{"compound": "cubic Y2O3", "space_group": "Ia-3", "system": "F on O's site next to Si on Y's site, charge -1, C1 symmetry", "method": "HSE06 at r2SCAN's lattice", "mean distance from Si to 2 O neighbours (for the defect's Si) [Å]": 1.708, "mean distance from F to 2 Y neighbours (for the defect's F) [Å]": 2.204}